Within GGA-PBEsol, monoclinic BaSrPb₄Te₆ (space group C2/m) (remark: doubtful) is found to have an orientationally averaged electronic relative permittivity εr,∞ of 15.74 and a long-wavelength index of refraction (isotropic average) of 3.967.
Within GGA-PBEsol, monoclinic Ba₄Zn₂AsP₃ (space group Cm) (remark: doubtful) is found to have an orientationally averaged electronic relative permittivity εr,∞ of 10.43 and a long-wavelength index of refraction (isotropic average) of 3.230.
Within DFT-LDA, cubic CuBC₄N₄ (copper(I) tetracyanoborate) (space group P4̄3m) ((001) biaxial strain, ε = -1.6%) is found to have an orientationally averaged electronic relative permittivity εr,∞ of 3.189, a long-wavelength index of refraction (isotropic average) of 1.786 and a birefringence Δn (ne − no) of 0.032.
Within r²SCAN, CdAlSbSe (space group R3m) (on the lattice of CdAlSbS) (remark: doubtful) is found to have an orientationally averaged electronic relative permittivity εr,∞ of 8.004 and a long-wavelength index of refraction (isotropic average) of 2.829.
monoclinic SrTiP₂O₈ (space group C2/m) (in the unit cell of SrHfP₂O₈) was studied in GGA-PBEsol, where its orientationally averaged electronic relative permittivity εr,∞ equals 3.564 and its long-wavelength index of refraction (isotropic average) equals 1.888.
Within r²SCAN, tetragonal AgLiIn₂Se₄ (space group I4̄) (in the unit cell of NaLiIn₂Se₄) (remark: doubtful) is found to have an orientationally averaged electronic relative permittivity εr,∞ of 6.326 and a long-wavelength index of refraction (isotropic average) of 2.515.
monoclinic LaYSc₂Ge₂O₁₀ (space group C2) was studied in r²SCAN, where its orientationally averaged electronic relative permittivity εr,∞ equals 3.825 and its long-wavelength index of refraction (isotropic average) equals 1.956.
Within r²SCAN, tetragonal CuAgB₂S₄ (space group I4̄) is found to have an orientationally averaged electronic relative permittivity εr,∞ of 7.458, a long-wavelength index of refraction (isotropic average) of 2.731 and a birefringence Δn (ne − no) of -0.097.